Computed values

HSE06 hybrid DFT run on diamond cubic elemental silicon (space group Fd-3m, No. 227), Au at a substitutional site next to Li at an interstitial site, charge +1, spin 3/2, about C3v symmetry, nucleus: Li with 9 Si at 2.45 to 2.77 Å and 1 Au at 2.47 Å, part of the defect, 2.47 Å from the atom with the most spin (remark: the ground state is unsure) finished: principal ⁷Li hyperfine value (smallest in size) = 4.38 MHz, principal ⁷Li hyperfine value (middle in size) = 4.38 MHz, principal ⁷Li hyperfine value (largest in size) = 5.92 MHz
HSE06 hybrid DFT run on wurtzite AlN (space group P63mc), Ca on Al's site next to Li on Al's site, charge -2, spin 1/2, about Cs symmetry, nucleus: Li with 4 N at 1.98 to 2.07 Å, part of the defect, 2.07 Å from the atom with the most spin finished: principal ⁷Li hyperfine value (smallest in size) = 1.71 MHz, principal ⁷Li hyperfine value (middle in size) = -6.08 MHz, principal ⁷Li hyperfine value (largest in size) = -6.13 MHz
HSE06 hybrid DFT run on β-Ga2O3 (space group C2/m), Li on Ga's site next to N on O's site, charge +2, spin 1/2, on the Ga site with 4 O at a mean 1.84 Å and the O site with 3 Ga at a mean 1.87 Å, about C1 symmetry, nucleus: Li with 4 O at 1.73 to 2.12 Å, 1 N at 2.15 Å and 1 Ga at 2.42 Å, part of the defect, 2.15 Å from the atom with the most spin finished: principal ⁷Li hyperfine value (smallest in size) = -1.66 MHz, principal ⁷Li hyperfine value (middle in size) = -7.21 MHz, principal ⁷Li hyperfine value (largest in size) = -9.85 MHz
HSE06 hybrid DFT run on wurtzite GaN (space group P63mc), Li on Ga's site next to S on N's site, charge +1, spin 1, about Cs symmetry, nucleus: Li with 3 N at 1.88 to 2.13 Å, 1 S at 2.29 Å and 1 Ga at 2.69 Å, part of the defect, 2.12 Å from the atom with the most spin (remark: rough, as it's sensitive to the k-mesh) finished: principal ⁷Li hyperfine value (smallest in size) = 6.40 MHz, principal ⁷Li hyperfine value (middle in size) = 9.36 MHz, principal ⁷Li hyperfine value (largest in size) = 14.1 MHz